Computed values

At the DD-PBE0 on HSE06 geometries level, an Os substitutional on Ti in antiferrodistortive strontium titanate (charge +3, spin 1/2, about C1 symmetry, nucleus: Os with 6 O at 1.82 to 1.89 Å, part of the defect and with the most spin) (remark: transition-metal guests' couplings missed their lab check; some of the distortion may be the host's own; the orbital term is left out, and may be large; the isotropic part lacks core polarization) shows a ¹⁸⁹Os hyperfine anisotropy (A∥ − A_iso)/2 of -74.2 MHz.